Computed values

| Formula | Symmetry | Theory | Calculated bandgap energy [eV] |
|---|---|---|---|
| orthorhombic CrLiMgO4 | Cmcm | HSE06 | 2.51 |